## SmCoIn5 (space group P4/mmm), (112) surface, ending in 2 In over SmCoIn
DFT-r2SCAN results
electron work function: 4.15 eV

## (0001)-oriented hexagonal Ti5CuSb3 surface (space group P6_3/mcm, #193), outermost layer a half layer of Ti2Cu, subsurface Ti3Sb3
DFT-r2SCAN results
electron work function: 3.45 eV

## (112)-oriented orthorhombic LaFe2AsN surface (space group Cmcm, #63), outermost layer FeAs, subsurface Fe
DFT-r2SCAN results
electron work function: 3.42 eV

## (001)-oriented tetragonal La2MgPt4Si3 surface (space group P-4m2, #115), outermost layer Pt, subsurface La
DFT-r2SCAN results
electron work function: 3.88 eV

## (110)-oriented cubic Zr6Ru7Al16 surface (space group Fm-3m, #225), outermost layer 2 Al, subsurface 2 Zr
DFT-r2SCAN results
electron work function: 4.20 eV

## (01-11)-oriented trigonal CaCu2F9 surface (space group P321, #150), outermost layer a half layer of F, subsurface F and 3 F
DFT-r2SCAN results
remark: The work function lies outside the usual range, so it may be wrong; The electron affinity lies outside the usual range, so it may be wrong
electron work function: 9.20 eV

## (201)-oriented tetragonal MgHf2Pt2 surface (space group P4/mbm, #127), outermost layer Pt, subsurface Hf
DFT-r2SCAN results
electron work function: 3.93 eV

## LaMgNi4 (space group F-43m), (110) surface, ending in half a plane of Ni over LaMgNi2
DFT-r2SCAN results
electron work function: 3.60 eV

## (001)-oriented monoclinic Bi4Sb3Te surface (space group Pm, #6), outermost layer Bi, subsurface SbTe
r²SCAN+rVV10 results
electron work function: 4.04 eV

## Ti8CN7 (space group Fm-3m), (311) surface, ending in N (out of 4 N) over half a plane of Ti, CN2 (out of CN3) and 4 Ti
DFT-r2SCAN results
electron work function: 3.83 eV

## (0001)-oriented hexagonal SrAlSi surface (space group P-6m2, #187), outermost layer AlSi, subsurface Sr
DFT-r2SCAN results
electron work function: 4.60 eV

## (110)-oriented monoclinic Mg17GaAl11 surface (space group Cm, #8), outermost layer 2 Mg, subsurface 2 Al
DFT-r2SCAN results
electron work function: 3.78 eV